Calculated properties

Compound & Symmetry & Functional & Theoretical lowest direct bandgap [eV] \\
\hline
Li4H16As3PC4O12 & P1 & TASK & 7.091 \\